Calculated properties

delafossite AgAlO2 (space group R-3m); G0W0@r2SCAN (with r2SCAN's spin-orbit coupling added); calculated E_g^dir (G0W0+SOC): 4.14 eV; calculated G0W0+SOC direct–fundamental gap difference: 1.18 eV
Hg(OH)F (mercury(II) hydroxide fluoride) (space group #19); the Wannier-Mott model (on r2SCAN's masses and permittivity); Wannier exciton Bohr radius a_X: 3.2 angstrom; exciton binding energy E_b (Wannier–Mott model): 0.652 eV
CaMgTa2O6 (space group #146); r2SCAN meta-GGA; volume per atom: 12 Å^3/atom
PbZrCl2 (space group #164); r2SCAN+rVV10; transparency bandwidth above the lowest plasmon energy: 0.00 eV; width of the photon-energy range with indefinite permittivity: 0.96 eV; chroma C*: 13; L*: 71; a* value: -3; color coordinate b*: -13